compound, system, theory, remark, thermochemical onset at 0 K [eV]
gas-phase dissociative ionization e⁻ + ZrEtCl2 → ZrCl2 + C2H5⁺ + 2 e⁻, -, B2GP-PLYP-D3(BJ)//ωB97X-D3(BJ), not checked against measurements, 11.07
gas-phase dissociative electron attachment e⁻ + TiF4(NCMe) → TiF4⁻ + MeCN, NCMe: acetonitrile, ωB97M-V//ωB97X-D3(BJ), not checked against measurements, -1.24
gas-phase dissociative ionization e⁻ + Ru(allyl)2(CO) → Ru(allyl)2⁺ + CO + 2 e⁻, -, r²SCAN-D4//ωB97X-D3(BJ), not checked against measurements, 8.75
the gas-phase dissociative electron attachment e⁻ + HNiPr2 → NHiPr⁻ + iPr, parent molecule: diisopropylamine, ωB97M-V//ωB97X-D3(BJ), not checked against measurements, 2.72
gas-phase electron-impact dissociative ionization SCl + e⁻ → Cl⁺ + S + 2e⁻, -, CCSD(T)//ωB97X-D3(BJ), not checked against measurements, 15.70
the gas-phase dissociative electron attachment e⁻ + ReI3 → ReI2 + I⁻, -, B2GP-PLYP-D3(BJ)//ωB97X-D3(BJ), not checked against measurements, -0.54
gas-phase ion-pair formation e⁻ + SnMe3(OSiH3) → SnMe3⁺ + SiH3O⁻ + e⁻, -, PBE0-D3(BJ)//ωB97X-D3(BJ), not checked against measurements, 7.45
gas-phase dissociative electron attachment e⁻ + AlMe3(py) → AlMe2(py) + CH3⁻, py: pyridine, B2GP-PLYP-D3(BJ)//ωB97X-D3(BJ), not checked against measurements, 3.22
the gas-phase dissociative electron attachment e⁻ + SiMe2(OH)2 → SiMe(OH)2⁻ + CH3, -, CCSD(T)//ωB97X-D3(BJ), not checked against measurements, 2.96
gas-phase dissociative electron attachment e⁻ + ZnEt(OSiH3) → ZnEt⁻ + SiH3O, -, PBE0-D3(BJ)//ωB97X-D3(BJ), not checked against measurements, 3.72
HfI2 + O⁻ channel of DEA to gaseous HfOI2, -, r²SCAN-D4//ωB97X-D3(BJ), not checked against measurements, 6.16
electron-induced loss of a singly charged fluorine cation from gas-phase SiHFCl2 leaving neutral SiHCl2 and 2 free electrons, -, r²SCAN-D4//ωB97X-D3(BJ), not checked against measurements, 24.00
the gas-phase dissociative electron attachment e⁻ + SiH3(nPr) → SiH3 + nPr⁻, -, r²SCAN-D4//ωB97X-D3(BJ), not checked against measurements, 3.47
the gas-phase dissociative ionization e⁻ + CH2=CF → CH2C⁺ + F + 2 e⁻, parent molecule: 1-fluorovinyl radical, B2GP-PLYP-D3(BJ)//ωB97X-D3(BJ), not checked against measurements, 15.15
the gas-phase dissociative electron attachment e⁻ + SnH(CF3) → SnH⁻ + CF3, -, r²SCAN-D4//ωB97X-D3(BJ), not checked against measurements, 0.84
gas-phase dissociative ionization e⁻ + Hacac → CH3C(O)CHC(CH2)OH + H⁺ + 2 e⁻, parent molecule: acetylacetone (enol), PBE0-D3(BJ)//ωB97X-D3(BJ), -, 17.38
H⁻ + Se channel in DEA to gaseous SeH, -, r²SCAN-D4//ωB97X-D3(BJ), not checked against measurements, 2.58
the gas-phase dissociative ionization e⁻ + MoCpH → MoCp⁺ + H + 2 e⁻, -, ωB97M-V//ωB97X-D3(BJ), not checked against measurements; a ground state's spin is unsure, 8.86
gas-phase ion-pair formation e⁻ + LaH(OMe)2 → La(OMe)2⁺ + H⁻ + e⁻, -, ωB97M-V//ωB97X-D3(BJ), not checked against measurements, 6.84
gas-phase dissociative electron attachment e⁻ + Zn(OtBu)2 → Zn(OtBu)⁻ + OtBu, -, r²SCAN-D4//ωB97X-D3(BJ), not checked against measurements, 1.93
gas-phase ion-pair formation e⁻ + PH2(OiPr) → PH2⁻ + OiPr⁺ (rearranged) + e⁻, -, PBE0-D3(BJ)//ωB97X-D3(BJ), not checked against measurements, 7.73
the gas-phase dissociative ionization e⁻ + Ir(acac)(CO) → Ir(acac) + CO⁺ + 2 e⁻, acac: acetylacetonato, PBE0-D3(BJ)//ωB97X-D3(BJ), not checked against measurements, 17.23
gas-phase dissociative ionization e⁻ + SiCl(NMe2)3 → Si(NMe2)3 + Cl⁺ + 2 e⁻, -, r²SCAN-D4//ωB97X-D3(BJ), not checked against measurements, 17.97
gas-phase dissociative ionization e⁻ + Co(allyl)(CO) → Co(CO) + allyl⁺ + 2 e⁻, -, PBE0-D3(BJ)//ωB97X-D3(BJ), not checked against measurements, 10.87